r2SCAN+rVV10 gives orthorhombic ordered Cd0.5Zn0.5Sb2 (F222) a net magnetic moment μ of 0.00 Bohr magnetons per atom.
DFT (r2SCAN) predicts that monoclinic Cs2In2O3 (P21/c) has a density of 5.83 g/cm³, a formation energy ΔE_cp relative to the most competing phases of 79 meV/atom and a cohesive energy of 3.52 eV atom⁻¹.
r2SCAN+rVV10 predicts that AgAuGa2Te4 (Pc) has a formation energy per atom of -0.25 eV atom⁻¹.
hybrid DFT (HSE06) predicts that tetragonal Hg2SiSe4 (I41/a) has a computed E_g of 2.39 eV.
DFT (r2SCAN) predicts that cubic Co7Ge (Fm-3m) has a formation energy per atom of 0.04 eV atom⁻¹.
derived from AMSET without the carriers' screening of phonons (r2SCAN's bands fitted to HSE06's, with spin-orbit coupling), and from the phonons' Boltzmann equation (r2SCAN) gives cubic Sc4C3 (I-43d) a maximum n-type thermoelectric figure of merit at 600 K (κ_L scaled from 300 K) of 0.18.
Boltzmann equation in r2SCAN+U gives triclinic perovskite BiNiO3 (temperature: 300) a mode-averaged phonon linewidth normalized by frequency at 300 K in r2SCAN with a Hubbard U correction of 2.7 % and a relative contribution of phonon coherences to the lattice thermal conductivity at 300 K (BTE, r2SCAN+U) of 12.14 %.
r2SCAN+D4 predicts that AgSe (R-3m) has a V/N of 24.8 Å³ per atom.